First-principles data

Cu6AuZn12 (R-3) was studied in r2SCAN meta-GGA, where its absorption cross section per particle volume (C_abs/V) for a small sphere immersed in water, 400 to 700 nm equals 13 μm²/μm³ and its absorption cross section per particle volume (C_abs/V) for a small sphere immersed in water, 700 to 1350 nm equals 2.8 μm²/μm³.
Within r2SCAN meta-GGA, Mg2Pt2Ga (C2/c) is found to have an absorption cross section per particle volume (C_abs/V) for a small sphere immersed in water, 400 to 700 nm of 20 μm²/μm³ and an absorption cross section per particle volume (C_abs/V) for a small sphere immersed in water, 700 to 1350 nm of 5.5 μm²/μm³.